Cs2KRbS6 (Cm) by vdW-DF-cx => calculated smallest direct gap 1.550 eV
L12 AuAg3(111) (Pm-3m), 4.8 Å slab by GGA-PBE => mean nearest-neighbour (NN) spacing 2.931 Å, vertical distance between the film's topmost and bottommost nuclei 2.482 Å, minimum nearest-neighbour distance 2.930 Å
YInScAlN4 (Cm) by DFT-LDA (remark: doubtful) => directionally averaged hole effective mass (harmonic mean) 1.994 m₀
In2NAs (P3m1) by GGA-PBE => unit cell dimension a 3.929 Å, c-axis length 6.663 Å
ordered Ge0.75Si0.25 (P3m1), As(Si) (site 3 of 3), substituted fraction x = 1/9 by GGA-PBE => unit cell dimension a 4.019 Å, c-axis length 19.89 Å, ⟨d_NN⟩ (dopant site, 4-fold coordination) 2.550 Å, ΔV_atom/V_atom 1.001 %
D019 MoCo3 by r2SCAN meta-GGA => near-Fermi-level density of states (DOS, window half-width ≈ 0.2 eV) 0.670 states/eV per atom, spin polarisation of the electronic states near the Fermi level 25.73 %, largest on-site spin moment 0.830 Bohr magnetons
KH2PO3S (Cm), V(O)^{×} (next to 1 H), relative to the pure elements, supercell of 32 atoms by GGA-PBEsol => formation energy E_f 3.7 eV
Ge (P63/mmc), Mg substituting for Ge (site 1 of 2), 1 in 36 by GGA-PBEsol => near-Fermi-level density of states (DOS, window half-width ≈ 0.4 eV) 0.434 states/eV per atom
disilicon dinitride oxide, (010) thin film, thickness ≈ 8 Å by PBE+D3 => valence band maximum below the vacuum level 6.6 eV
orthorhombic KCNS(010), 9.9 Å slab by r²SCAN+rVV10 => surface energy γ 0.3 J/m²
cubic strontium fluoride(111), 16.6 Å slab by GGA-PBEsol => EA 1.3 eV
MoAsBr (R3m), freestanding sheet, 1-layer by HSE06@PBE => calculated smallest direct gap 1.467 eV